Calculated properties

r2SCAN predicts that FeCu5 (C2/m) has a C44 of 28.7 GPa, a C55 of 83.7 GPa, a C66 of 77.3 GPa, a C15 of -26.3 GPa, a C25 of 11.4 GPa and a C35 of 14.8 GPa. r2SCAN gives LaYAuZn (#99) a C11 of 101 GPa, a C12 of 51.1 GPa, a C13 of 52.3 GPa, a C33 of 96.5 GPa, a C44 of 27.3 GPa and a C66 of 40.6 GPa. r2SCAN gives IrAlSi (Pmn21) a C11 of 278 GPa, a C12 of 157 GPa, a C13 of 139 GPa, a C22 of 298 GPa, a C23 of 132 GPa and a C33 of 390 GPa. r2SCAN+U predicts that Ag3CoF6 (#14) has a C46 of -2.7 GPa. r2SCAN gives Ti2MoCu (#123) a C11 of 235 GPa, a C12 of 139 GPa, a C13 of 99.9 GPa, a C33 of 223 GPa, a C44 of 28.0 GPa and a C66 of 38.2 GPa. r2SCAN predicts that CaZn2 (#74) has a C11 of 117 GPa, a C12 of 14.5 GPa, a C13 of 37.0 GPa, a C22 of 94.3 GPa, a C23 of 33.6 GPa and a C33 of 73.9 GPa. r2SCAN gives Ta2N (P-31m) a C11 of 509 GPa, a C12 of 178 GPa, a C13 of 210 GPa, a C33 of 508 GPa, a C44 of 176 GPa and a C15 of -31.7 GPa. r2SCAN+rVV10 predicts that C28H22Ag2Cl2O8 (P-1) has a C11 of 25.1 GPa, a C12 of 12.3 GPa, a C13 of 13.4 GPa, a C22 of 21.9 GPa, a C23 of 13.1 GPa and a C33 of 25.8 GPa. r2SCAN gives K2HI2O6Cl (#29) a C11 of 67.1 GPa, a C12 of 18.0 GPa, a C13 of 15.3 GPa, a C22 of 38.0 GPa, a C23 of 15.7 GPa and a C33 of 37.0 GPa. r2SCAN+rVV10 gives Ba2SnAsP (P21/m) a C11 of 67.5 GPa, a C12 of 21.3 GPa, a C13 of 24.4 GPa, a C22 of 63.4 GPa, a C23 of 22.8 GPa and a C33 of 63.0 GPa. r2SCAN gives BiNbSe (#12) a C44 of 31.4 GPa, a C55 of 34.1 GPa, a C66 of 30.7 GPa, a C15 of 2.0 GPa, a C25 of 3.8 GPa and a C35 of 9.4 GPa. r2SCAN predicts that KV5S8 (Cm) has a C46 of 11.6 GPa. r2SCAN predicts that Hf2ON2 (P1) has a C45 of 8.2 GPa, a C46 of 0.5 GPa and a C56 of -0.3 GPa. r2SCAN predicts that Cu2HfSeS2 (C2/m) has a C46 of 1.1 GPa. r2SCAN+U gives Rb3VF6 (#12) a C46 of -0.1 GPa. r2SCAN gives CuTiTe2 (P21/m) a C11 of 90.3 GPa, a C12 of 29.2 GPa, a C13 of 28.8 GPa, a C22 of 98.5 GPa, a C23 of 39.7 GPa and a C33 of 117 GPa. r2SCAN predicts that Ni5PdS8 (#216) has a C11 of 161 GPa, a C12 of 83.2 GPa and a C44 of 44.1 GPa. r2SCAN gives V2CuZn (Pmma) a C11 of 215 GPa, a C12 of 171 GPa, a C13 of 117 GPa, a C22 of 240 GPa, a C23 of 75.4 GPa and a C33 of 277 GPa. r2SCAN gives Co3Ga2Al2 (#166) a C11 of 272 GPa, a C12 of 80.5 GPa, a C13 of 53.3 GPa, a C33 of 290 GPa, a C44 of 54.6 GPa and a C14 of -9.2 GPa. r2SCAN+rVV10 predicts that C8H24FeN2Se10Sn4 (#82) has a C16 of 0.7 GPa. r2SCAN+rVV10 predicts that beta-ReCl4 (P2/c) has a C44 of 9.5 GPa, a C55 of 14.8 GPa, a C66 of 9.8 GPa, a C15 of -0.8 GPa, a C25 of -0.1 GPa and a C35 of -1.5 GPa. r2SCAN+U predicts that Mg14NiMnO16 (#123) has a C11 of 307 GPa, a C12 of 99.0 GPa, a C13 of 98.6 GPa, a C33 of 307 GPa, a C44 of 145 GPa and a C66 of 145 GPa. r2SCAN gives LaPO4 (#63) a C11 of 187 GPa, a C12 of 64.2 GPa, a C13 of 25.6 GPa, a C22 of 231 GPa, a C23 of 63.0 GPa and a C33 of 230 GPa. r2SCAN gives Ni2SnSb (Pmmn) a C11 of 193 GPa, a C12 of 90.8 GPa, a C13 of 102 GPa, a C22 of 202 GPa, a C23 of 89.1 GPa and a C33 of 193 GPa. r2SCAN gives Hf3TaZn2 (#123) a C11 of 155 GPa, a C12 of 126 GPa, a C13 of 117 GPa, a C33 of 146 GPa, a C44 of 96.2 GPa and a C66 of 65.1 GPa. r2SCAN predicts that Ca3LaRh (C2/m) has a C46 of -0.2 GPa. r2SCAN gives CaIn (#139) a C11 of 68.5 GPa, a C12 of 18.5 GPa, a C13 of 29.3 GPa, a C33 of 51.0 GPa, a C44 of 30.0 GPa and a C66 of 29.9 GPa. r2SCAN predicts that gamma2-AuZn3 has a C11 of 140 GPa, a C12 of 105 GPa and a C44 of 41.4 GPa. r2SCAN predicts that SrPdCuIn (#160) has a C11 of 120 GPa, a C12 of 63.1 GPa, a C13 of 19.6 GPa, a C33 of 68.3 GPa, a C44 of 13.6 GPa and a C14 of -1.3 GPa. r2SCAN predicts that Al2S3 (#9) has a C44 of 26.2 GPa, a C55 of 23.8 GPa, a C66 of 28.0 GPa, a C15 of 9.0 GPa, a C25 of -10.6 GPa and a C35 of -4.5 GPa. r2SCAN gives SrSnTeO6 (#149) a C11 of 229 GPa, a C12 of 109 GPa, a C13 of 52.9 GPa, a C33 of 104 GPa, a C44 of 41.3 GPa and a C15 of -14.8 GPa. r2SCAN+U gives La2NiPdO6 (#12) (remark: elastically unstable) a C46 of -38.8 GPa.